First-principles data

DFT (r2SCAN) predicts that the Ti-W compound Ti3W5 in Cmmm has an e-ph coupling constant of 0.808 and an electron MFP at room temperature of 3.332 nm.

DFT (r2SCAN) predicts that SnGeSSe in R3m has a computed lowest direct bandgap of 0.425 eV.